Simulation summary

TiSiO$_4$ in #65; DFT (r2SCAN); electron effective mass 0.92 m_e